Computed values

[PBE] tetragonal Fe2Co3Ni2 (#107), under uniaxial strain of +2.4% in the [110] direction: mean ε_trans = -0.960 %
[PBEsol] rhombohedral InScZnO4 (#160), under uniaxial strain of +1.5% in the [1-100] direction: mean ε_trans = -0.527 %
[r2SCAN] HfWN2 (P-6m2), +3% uniaxial strain along [1-100]: mean ε_trans = -1.010 %
[PBEsol] 2H-zinc monosulfide, under uniaxial strain of -3% in the [11-20] direction: mean ε_trans = 0.868 %
[PBE] trigonal HfZrTiN3 (#156), under uniaxial strain of -0.5% in the [0001] direction: mean ε_trans = 0.151 %
[PBEsol] hexagonal Mn2SeTe (#187), under uniaxial strain of -1.2% in the [0001] direction: mean ε_trans = 0.402 %
[PBEsol] Hf2ZrTiO8 (P-42m), -3% uniaxial strain along [110]: mean ε_trans = 1.370 %
[PBE] rhombohedral NaLiNb2O6 (#146), under uniaxial strain of +3% in the [0001] direction: mean ε_trans = -0.622 %
[PBE] hexagonal tungsten monophosphide (#187), under uniaxial strain of -1% in the [11-20] direction: mean ε_trans = 0.261 %
[PBEsol] O3-sodium cobalt oxide (#166), under uniaxial strain of -3% in the [0001] direction: mean ε_trans = 0.592 %
[PBE+D3(BJ)] trigonal hafnium(IV) telluride (#164), under uniaxial strain of -1.2% in the [0001] direction: mean ε_trans = 0.178 %
[PBEsol] trigonal AlGa3N4 (#156), under uniaxial strain of -2.25% in the [11-20] direction: mean ε_trans = 0.547 %